Calculated properties

Compound  Symmetry  Theory  Remark  Result
HfSe6Zr2  P-3m1, No. 164  r²SCAN+rVV10  -  energy offset between the first and second valence bands 0.00 eV
LaO24P6Ti4  P1, No. 1  r²SCAN+U  -  D_calc 3.30 g/cm3
CaZrI6  C2/c  r²SCAN+rVV10  -  Zr quadrupolar coupling constant CQ (absolute value) 3.89 MHz; max. NQR freq. (Zr) 1.11 MHz
Sc4Nb2Sn3C3  C2/c  r²SCAN  -  Sc 3d electron count per atom (filled states) 1.8; DOS-weighted average of E − EF over occupied Sc 3d states -2.38 eV; Nb 4d electron count per atom (filled states) 4.1; DOS-weighted average of E − EF over occupied Nb 4d states -2.91 eV; Sn 5s electron count per atom (filled states) 1.5; DOS-weighted average of E − EF over occupied Sn 5s states -7.44 eV
La2Mg15Zn2  R-3m  r²SCAN  -  Im ε_inter at ħω = 3 eV 11; Im ε_inter at ħω = 5 eV 1.9
Cu4Pd2Sr3  C2/m, No. 12  r²SCAN  -  unscreened Drude ħω_p 4.75 eV; minimum principal-axis bare plasma energy ħω_p,min 3.72 eV; lowest plasmon frequency 7.06 eV; solar absorptance of an opaque sample 46 %; luminous transmittance of a 10 nm thick film 35 %; hyperbolic bandwidth 0.00 eV
Au4CaY2Zn  R-3m, No. 166  r²SCAN  -  volume-normalized absorption cross section of a small nanosphere in water (400–700 nm) 27 μm²/μm³; volume-normalized absorption cross section of a small nanosphere in water (700–1350 nm) 4.8 μm²/μm³
HfMg5  P4/mmm, No. 123  r²SCAN  -  Hf 5d PDOS at EF (states/eV/Hf atom) 1.19
K2Tb2US6  C2/m  HSE06  4f levels left out  calculated direct gap Eg^dir 2.81 eV
As4La3Sr  P2/c, No. 13  r²SCAN+rVV10  -  La 5d electron count per atom (filled states) 1.9; La 4f electron count per atom (filled states) 0.2; DOS-weighted average of E − EF over occupied La 4f states -0.67 eV; As 4s electron count per atom (filled states) 1.6; DOS-weighted average of E − EF over occupied As 4s states -9.10 eV; As 4p electron count per atom (filled states) 4.1
Al2CaF4H2MnNa2O10P2  P-1, No. 2  r²SCAN+U  -  Vzz at the Na nucleus 1.03 ×10²¹ V/m²; electric field gradient asymmetry η at the sodium nucleus 0.15; Na quadrupolar coupling constant CQ (absolute value) 2.59 MHz; max. NQR freq. (Na) 1.30 MHz; Vzz at the Ca nucleus 2.11 ×10²¹ V/m²; electric field gradient asymmetry η at the calcium nucleus 0.89
TlCuMnCl6  C2  r²SCAN+U+rVV10  -  NV (300 K) 5e+19 cm⁻³; separation of the two highest valence bands in the VBM spin channel 0.37 eV; ΔE to VB top of opposite spin 0.22 eV
Na2UO2Se2  C2/m  r²SCAN shifted to the HSE06 gap  -  long-wavelength limit of the optical refractive index n∞ 2.36; optical permittivity ε_opt 5.58; refractive index at 589 nm 3.42; Δn (long-wavelength limit) 0.562; optical birefringence at 589 nm 2.019; direct optical absorption onset E_onset at 1 μm⁻¹ 2.06 eV
C9H13EuN4O9  P-1, No. 2  r²SCAN+rVV10  -  C45 1.6 GPa; C46 6.6 GPa; C56 1.7 GPa
C10H10CaO8S2  P-1, No. 2  HSE06  -  calculated band-gap energy 3.7 eV
Ag2Cl6CuK  P1, No. 1  r²SCAN+rVV10  -  Js 0.045 T; P(EF) 7 %
Rb2AgAlSb2  Ibam  r²SCAN+rVV10  -  volume 31 A^3/atom
Fe7O48P12Te  P1, No. 1  r²SCAN+U  -  calculated band-gap energy 0.1 eV
Au2La3Pd4  C2/m, No. 12  r²SCAN  -  C11 95.3 GPa; C12 89.0 GPa; C13 73.5 GPa; C22 134 GPa; C23 86.7 GPa; C33 93.9 GPa
CFe2GeY  Cmcm, No. 63  r²SCAN  -  largest sphere-integrated spin magnetic moment 1.99 μB; stabilization energy of the best altermagnetic state over the best competing magnetic state -182 meV per magnetic atom
BaFr2Nb2O7  C2/m, No. 12  r²SCAN  -  Ba 5p electron count per atom (filled states) 5.9; VBM-referenced center of mass of the occupied Ba 5p partial DOS -10.17 eV; Nb 4d electron count per atom (filled states) 2.6; VBM-referenced center of mass of the occupied Nb 4d partial DOS -3.31 eV; O 2p electron count per atom (filled states) 5.0; VBM-referenced center of mass of the occupied O 2p partial DOS -1.96 eV
Na2Ca3CeSe6  C2/m  r²SCAN+rVV10  -  mean atoms-in-molecules (AIM) charge on Na 0.85 e; mean atoms-in-molecules (AIM) charge on Ca 1.49 e; mean atoms-in-molecules (AIM) charge on Ce 1.88 e; mean atoms-in-molecules (AIM) charge on Se -1.34 e
Fr2CuInCl6  Fm-3m  HSE06  -  calculated band-gap energy 1.2 eV
Na3PaF8  I4/mmm  r²SCAN with spin–orbit coupling  -  spin splitting of the valence band 0.00 meV; valence-band spin-splitting coefficient α 0.00 eV Å; SOC-induced conduction-band spin splitting 0.00 meV; SOC-induced spin-splitting parameter α (conduction band) 0.00 eV Å
AgAlO4Si  R3c, No. 161  r²SCAN with spin–orbit coupling  -  spin splitting of the valence band 18 meV; valence-band spin-splitting coefficient α 0.12 eV Å; SOC-induced conduction-band spin splitting 0.00 meV
F6HfLi2  P-31m, No. 162  r²SCAN  -  effective mass of conduction electrons within the a–b plane 6.3 m_0; me* along c 7.1 m_0
Au2BaCaSn2  P-3m1, No. 164  r²SCAN  -  Vzz at the Ba nucleus -2.35 ×10²¹ V/m²; electric field gradient asymmetry η at the barium nucleus 0.00; Ba quadrupolar coupling constant CQ (absolute value) 13.4 MHz; max. NQR freq. (Ba) 6.70 MHz; Vzz at the Ca nucleus 1.43 ×10²¹ V/m²; electric field gradient asymmetry η at the calcium nucleus 0.00
La2CoCu3  Pmm2  r²SCAN with spin–orbit coupling  -  Co orbital moment for magnetization along the b axis 0.069 μB; orbital moment per Co atom (M ∥ c) 0.073 μB
C10H20CdN10O10  P-1, No. 2  r²SCAN+rVV10  -  N 2p electron count per atom (filled states) 3.3; VBM-referenced center of mass of the occupied N 2p partial DOS -4.44 eV; H 1s electron count per atom (filled states) 0.5; VBM-referenced center of mass of the occupied H 1s partial DOS -6.37 eV
MnO5SiZn  P-1, No. 2  r²SCAN+U  -  n-type DOS effective mass 7.9 m_0; effective density of states in the conduction band at 300 K 5.6e+20 cm⁻³; energy offset of the next same-spin conduction band 0.04 eV; effective mass of holes 4.3 m_0; valence-band density-of-states effective mass 3.4 m_0; NV (300 K) 1.5e+20 cm⁻³
Mg6Sr2Zn3  P-62m, No. 189  r²SCAN  -  bulk modulus 34 GPa
Am2CsCuS4  Cmcm, No. 63  r²SCAN+rVV10  -  mean atoms-in-molecules (AIM) basin volume for Cs 33.1 Å3; mean atoms-in-molecules (AIM) basin volume for Cu 13.2 Å3; mean atoms-in-molecules (AIM) basin volume for Am 20.5 Å3; mean atoms-in-molecules (AIM) basin volume for S 27.8 Å3